compound; symmetry; theory; calculated bandgap energy [eV]
C18H10Se4; P-1, triclinic; HISS; 1.17